HfNiBi [Pmma] by r2SCAN, from the optical spectrum => Drude plasma energy ħω_p 4.66 eV
hexagonal La₁₀Si₈O₃ [P6/mmm] by r2SCAN, from the optical spectrum => Drude plasma energy ħω_p 1.96 eV
tetragonal YAu₂Si₂ [I4/mmm] by r2SCAN, from the optical spectrum => Drude plasma energy ħω_p 4.99 eV
monoclinic Sc₄Zn [C2/m], wavelength: 633, thickness: 10 by r2SCAN, from the optical spectrum => Drude plasma energy ħω_p 1.35 eV